DFT (r2SCAN) run on amorphous ternary oxide containing indium and gallium in a mole ratio of 1 to 2, Ga atom (with a share of the trapped electrons; neighbours O at 1.85, 1.93 and 2.02 Å; nearest metal Ga at 2.47 Å; 1.75 Å from the defect) at an O vacancy holding one H (charge -1; as H on metal; the missing O was bonded to 2 Ga; nearest metals Ga at 1.4 Å, Ga at 1.7 Å, Ga at 2.6 Å, In at 2.9 Å and In at 3.5 Å) (remark: not checked against measurements; a learned potential made the glass; metals trap two of the electrons, and in HSE06 such forms are almost never as stable as charge +1; without the cell's charged background, about 0.2 eV higher per unit of positive charge; with the core hole its sign may differ) finished: initial-state chemical shift of the Ga 1s binding energy from its mean in the defect-free film = -0.04 eV, initial-state ΔBE(Ga 1s) vs. the same atom without the defect = -0.18 eV
DFT (r2SCAN) run on amorphous ternary oxide containing gallium and zinc in a mole ratio of 5 to 1, Ga atom (bonded to 4 O; 2.32 Å from the defect) at an O vacancy with two H 2.7 and 4.2 Å away (charge +2; as one H on metal and a hydroxyl; the missing O was bonded to 3 Ga; the metals nearest to the vacant site are Ga at 2.0 Å, Ga at 2.1 Å, Ga at 2.4 Å, Ga at 2.8 Å and Ga at 3.4 Å) (remark: not checked against measurements; a learned potential made the glass; without the cell's charged background, about 0.2 eV higher per unit of positive charge; with the core hole its sign may differ) finished: initial-state chemical shift of the Ga 1s binding energy from its mean in the defect-free film = 0.64 eV, initial-state ΔBE(Ga 1s) vs. the same atom without the defect = 0.29 eV
DFT (r2SCAN) run on amorphous Ga-Zn oxide (Ga:Zn = 2:1), Ga atom (bonded to 4 O; 3.23 Å from the defect) at an O vacancy holding two H (charge 0; as two H on metals; the missing O was bonded to 2 Ga and 2 Zn; nearest metals Zn at 1.7 Å, Ga at 2.0 Å, Ga at 2.2 Å, Zn at 2.4 Å and Zn at 3.5 Å) (remark: not checked against measurements; a learned potential made the glass; with the core hole its sign may differ) finished: initial-state chemical shift of the Ga 1s binding energy from its mean in the defect-free film = 0.16 eV, initial-state ΔBE(Ga 1s) vs. the same atom without the defect = 0.07 eV
DFT (r2SCAN) run on non-crystalline In–Ga–Zn oxide with [In]:[Ga]:[Zn] = 2:3:1, Ga atom (bonded to 4 O; 3.28 Å from the defect) at an O vacancy (charge 0; the missing O was bonded to 1 In and 2 Ga; nearest metals Ga at 1.5 Å, In at 1.9 Å, Ga at 2.4 Å, Ga at 3.3 Å and Ga at 3.7 Å) (remark: not checked against measurements; a learned potential made the glass; with the core hole its sign may differ) finished: initial-state chemical shift of the Ga 1s binding energy from its mean in the defect-free film = 0.08 eV, initial-state ΔBE(Ga 1s) vs. the same atom without the defect = -0.04 eV
DFT (r2SCAN) run on non-crystalline In–Ga–Zn oxide with [In]:[Ga]:[Zn] = 3:2:1, Ga atom (bonded to 5 O; 2.43 Å from the defect) at interstitial H (charge -1; as a hydroxyl; nearest metals Ga at 2.4 Å, In at 2.7 Å, Ga at 2.8 Å, Ga at 3.0 Å and Ga at 3.0 Å) (remark: not checked against measurements; a learned potential made the glass; metals trap two of the electrons, and in HSE06 such forms are almost never as stable as charge +1; without the cell's charged background, about 0.2 eV higher per unit of positive charge; with the core hole its sign may differ) finished: initial-state chemical shift of the Ga 1s binding energy from its mean in the defect-free film = -0.31 eV, initial-state ΔBE(Ga 1s) vs. the same atom without the defect = 0.12 eV
DFT (r2SCAN) run on amorphous ternary oxide containing indium and gallium in a mole ratio of 1 to 1, Ga atom (bonded to 4 O; to 5 O without the defect; 2.56 Å from the defect) at interstitial H (charge -1; as a hydroxyl; nearest metals Ga at 2.4 Å, In at 2.5 Å, In at 2.6 Å, Ga at 2.6 Å and Ga at 2.8 Å) (remark: not checked against measurements; a learned potential made the glass; it may ionize in a larger cell; metals trap two of the electrons, and in HSE06 such forms are almost never as stable as charge +1; includes a lasting rearrangement of the glass; without the cell's charged background, about 0.2 eV higher per unit of positive charge; with the core hole its sign may differ) finished: initial-state chemical shift of the Ga 1s binding energy from its mean in the defect-free film = -0.15 eV, initial-state ΔBE(Ga 1s) vs. the same atom without the defect = 0.08 eV
DFT (r2SCAN) run on non-crystalline In–Ga–Zn oxide with [In]:[Ga]:[Zn] = 1:4:1, Ga atom (bonded to 4 O; 3.18 Å from the defect) at an O vacancy (charge 0; the missing O was bonded to 2 Ga and 1 Zn; nearest metals Zn at 1.3 Å, Ga at 1.5 Å, Ga at 2.9 Å, Ga at 3.2 Å and Ga at 3.3 Å) (remark: not checked against measurements; a learned potential made the glass; with the core hole its sign may differ) finished: initial-state chemical shift of the Ga 1s binding energy from its mean in the defect-free film = 0.37 eV, initial-state ΔBE(Ga 1s) vs. the same atom without the defect = -0.08 eV
DFT (r2SCAN) run on non-crystalline In–Ga–Zn oxide with [In]:[Ga]:[Zn] = 1:2:1, Ga atom (with a share of the trapped electrons; neighbours O at 1.84, 1.89 and 1.91 Å; nearest metal In at 2.85 Å; 1.7 Å from the defect) at an O vacancy (charge 0; the missing O was bonded to 1 In, 1 Ga and 1 Zn; nearest metals Ga at 1.7 Å, In at 1.8 Å, Zn at 1.9 Å, Ga at 3.7 Å and In at 4.0 Å) (remark: not checked against measurements; a learned potential made the glass; with the core hole its sign may differ) finished: initial-state chemical shift of the Ga 1s binding energy from its mean in the defect-free film = 0.50 eV, initial-state ΔBE(Ga 1s) vs. the same atom without the defect = 0.62 eV
DFT (r2SCAN) run on amorphous In-Ga-Zn oxide (In:Ga:Zn = 10:1:1), Ga atom (bonded to 4 O; 3.66 Å from the defect) at interstitial H (charge -1; as a hydroxyl; nearest metals In at 2.5 Å, In at 2.6 Å, In at 2.7 Å, In at 2.7 Å and In at 3.0 Å) (remark: not checked against measurements; a learned potential made the glass; it may ionize in a larger cell; metals trap two of the electrons, and in HSE06 such forms are almost never as stable as charge +1; includes a lasting rearrangement of the glass; without the cell's charged background, about 0.2 eV higher per unit of positive charge; with the core hole its sign may differ) finished: initial-state chemical shift of the Ga 1s binding energy from its mean in the defect-free film = 0.24 eV, initial-state ΔBE(Ga 1s) vs. the same atom without the defect = -0.15 eV
DFT (r2SCAN) run on non-crystalline In–Ga–Zn oxide with [In]:[Ga]:[Zn] = 2:1:3, Ga atom (with a share of the trapped electrons; neighbours O at 1.91, 1.92 and 1.99 Å; nearest metal Zn at 2.59 Å; 1.39 Å from the defect) at an O vacancy (charge 0; the missing O was bonded to 1 Ga and 2 Zn; nearest metals Ga at 1.4 Å, Zn at 1.5 Å, Zn at 2.1 Å, Zn at 3.1 Å and In at 3.5 Å) (remark: not checked against measurements; a learned potential made the glass; with the core hole its sign may differ) finished: initial-state chemical shift of the Ga 1s binding energy from its mean in the defect-free film = 0.15 eV, initial-state ΔBE(Ga 1s) vs. the same atom without the defect = 0.31 eV
DFT (r2SCAN) run on amorphous ternary oxide containing indium and gallium in a mole ratio of 1 to 5, Ga atom (bonded to 4 O; 3.22 Å from the defect) at interstitial H (charge +1; as a hydroxyl; nearest metals Ga at 2.3 Å, Ga at 2.5 Å, Ga at 2.6 Å, Ga at 3.0 Å and Ga at 3.2 Å) (remark: not checked against measurements; a learned potential made the glass; without the cell's charged background, about 0.2 eV higher per unit of positive charge; with the core hole its sign may differ) finished: initial-state chemical shift of the Ga 1s binding energy from its mean in the defect-free film = -0.35 eV, initial-state ΔBE(Ga 1s) vs. the same atom without the defect = 0.37 eV
DFT (r2SCAN) run on non-crystalline In–Ga–Zn oxide with [In]:[Ga]:[Zn] = 1:3:6, Ga atom (bonded to 4 O; 3.74 Å from the defect) at an O vacancy holding one H (charge +1; as H on metal; the missing O was bonded to 2 Ga and 2 Zn; nearest metals Zn at 1.8 Å, Ga at 1.9 Å, Ga at 2.4 Å, Zn at 2.4 Å and Ga at 3.5 Å) (remark: not checked against measurements; a learned potential made the glass; without the cell's charged background, about 0.2 eV higher per unit of positive charge; with the core hole its sign may differ) finished: initial-state chemical shift of the Ga 1s binding energy from its mean in the defect-free film = 0.39 eV, initial-state ΔBE(Ga 1s) vs. the same atom without the defect = 0.04 eV